Calculated properties

Compound & Case & Theory & Remark & Adsorption energy ΔE_ads of the unreacted species (more negative = more strongly bound) [eV] & ΔE_rxn from isolated reactants to product [eV] \\
\hline
Si(111), with one Br on each top Si atom & etch step (*Si)3SiBr + H2O(g) → (*Si)2SiBr(OH) + *SiH (H2O breaking the Si-Si back bond), 1.15 nm² cell & rev-vdW-DF2//r²SCAN+rVV10 & not checked against measurements & -0.08 & 0.75 \\